{"formula": "hcp Zn", "case": "+2.4% uniaxial strain along [11-20]", "xc": "DFT (PBEsol)", "electronic density of states near the Fermi level (within about 0.2 eV) [states/eV per atom]": 0.225, "Fermi-surface average of vF [10⁵ m/s]": 12.95, "direction-averaged ωp [eV]": 9.220, "mean ρ0 × λ over crystal directions [10⁻¹⁶ Ω m²]": 8.694, "experiment": "unstrained Zn (P63/mmc): plasma energy = 10 eV"}
{"formula": "tetragonal CSi7", "sg": "P-4m2, no. 115", "xc": "SCAN", "electronic density of states near the Fermi level (within about 0.2 eV) [states/eV per atom]": 0.029}
{"formula": "ScAu2", "sg": "I4/mmm", "xc": "DFT (PBEsol)", "electronic density of states near the Fermi level (within about 0.2 eV) [states/eV per atom]": 0.349, "Fermi-surface average of vF [10⁵ m/s]": 5.810, "Voigt–Reuss–Hill shear modulus [GPa]": 53.32, "Hill Young's modulus EH [GPa]": 141.9, "C11 [GPa]": 166.7, "C12 [GPa]": 132.0}
{"formula": "trigonal CuAl2", "sg": "P-3m1, no. 164", "xc": "DFT (PBE)", "electronic density of states near the Fermi level (within about 0.2 eV) [states/eV per atom]": 0.269}
{"formula": "CdI2-type PdTe2", "case": "+2.4% biaxial strain in the (0001) plane, other dimensions held", "xc": "RPBE", "electronic density of states near the Fermi level (within about 0.2 eV) [states/eV per atom]": 0.490, "Fermi-surface average of vF [10⁵ m/s]": 5.814, "E(ε) − E(0) [meV/atom]": 11.04, "average in-plane stress (σxx + σyy)/2 (tensile > 0) [GPa]": 2.894}
{"formula": "cubic Hf3VN4", "sg": "Pm-3m, no. 221", "xc": "DFT (LDA)", "remark": "not the ground state", "electronic density of states near the Fermi level (within about 0.2 eV) [states/eV per atom]": 0.521, "spin polarisation of the electronic states near the Fermi level [%]": 27.69, "maximum local spin moment [μ_B]": 1.085}
{"formula": "AlB2-type TiB2", "sg": "P6/mmm", "xc": "revPBE", "electronic density of states near the Fermi level (within about 0.2 eV) [states/eV per atom]": 0.125}
{"formula": "δ′-LiAl3", "case": "on the lattice of ScAl3", "xc": "DFT (PBE)", "electronic density of states near the Fermi level (within about 0.2 eV) [states/eV per atom]": 0.339, "Fermi-surface average of vF [10⁵ m/s]": 11.50}
{"formula": "B2 AuZn", "case": "-0.8% biaxial strain in the (001) plane", "xc": "PBE+SOC", "electronic density of states near the Fermi level (within about 0.2 eV) [states/eV per atom]": 0.231, "Fermi-surface average of vF [10⁵ m/s]": 14.60}
{"formula": "rhombohedral Ba2N", "sg": "R-3m, no. 166", "case": "+3% biaxial strain in the (0001) plane", "xc": "DFT (r2SCAN)", "electronic density of states near the Fermi level (within about 0.2 eV) [states/eV per atom]": 0.513, "Fermi-surface average of vF [10⁵ m/s]": 3.176, "direction-averaged ωp [eV]": 2.123, "basal-plane Drude plasma energy ħω_p [eV]": 2.558, "c-axis Drude plasma frequency [eV]": 0.665, "mean ρ0 × λ over crystal directions [10⁻¹⁶ Ω m²]": 37.11}
{"formula": "orthorhombic Ga", "sg": "Cmce, no. 64", "xc": "DFT (r2SCAN)", "electronic density of states near the Fermi level (within about 0.2 eV) [states/eV per atom]": 0.180, "direction-averaged ωp [eV]": 5.613, "mean ρ0 × λ over crystal directions [10⁻¹⁶ Ω m²]": 19.83}
{"formula": "monoclinic CuAl5", "sg": "P2/m, no. 10", "xc": "DFT (PBEsol)", "electronic density of states near the Fermi level (within about 0.2 eV) [states/eV per atom]": 0.384, "direction-averaged ωp [eV]": 9.460, "mean ρ0 × λ over crystal directions [10⁻¹⁶ Ω m²]": 6.867}
{"formula": "face-centered cubic K", "xc": "DFT (PBEsol)", "electronic density of states near the Fermi level (within about 0.2 eV) [states/eV per atom]": 0.758, "Fermi-surface average of vF [10⁵ m/s]": 8.115, "direction-averaged ωp [eV]": 4.224, "mean ρ0 × λ over crystal directions [10⁻¹⁶ Ω m²]": 21.83, "energy relative to bcc [meV/atom]": -3.11, "experiment": "K (Im-3m): plasma energy = 3.84 eV (300 K, extrapolated from infrared, Drude fit from infrared)"}
{"formula": "L12 Ni3Ge", "xc": "DFT (PBEsol)", "remark": "doubtful", "electronic density of states near the Fermi level (within about 0.2 eV) [states/eV per atom]": 0.479}
{"formula": "tetragonal Ti2NbAl5", "sg": "P4/mmm, no. 123", "xc": "DFT (PBE)", "electronic density of states near the Fermi level (within about 0.2 eV) [states/eV per atom]": 0.463}
{"formula": "hexagonal AgCu2In", "sg": "P-6m2, no. 187", "xc": "DFT (r2SCAN)", "electronic density of states near the Fermi level (within about 0.2 eV) [states/eV per atom]": 0.327, "direction-averaged ωp [eV]": 7.824, "basal-plane Drude plasma energy ħω_p [eV]": 8.098, "c-axis Drude plasma frequency [eV]": 7.244, "mean ρ0 × λ over crystal directions [10⁻¹⁶ Ω m²]": 9.489, "ab-plane ρ × λ [10⁻¹⁶ Ω m²]": 8.917}